Calculated properties

* gaseous BrF2, name: bromine difluoride: binary-encounter-Bethe (BEB) theory on G0W0 levels//ωB97X-D3(BJ) (remark: not checked against measurements) total electron-impact ionization cross section at 15 eV 0.277 Å², total electron-impact ionization cross section at 20 eV 1.36 Å², total electron-impact ionization cross section at 30 eV 3.25 Å², total electron-impact ionization cross section at 50 eV 5.19 Å², total electron-impact ionization cross section at 70 eV 5.90 Å², total electron-impact ionization cross section at 100 eV 6.11 Å²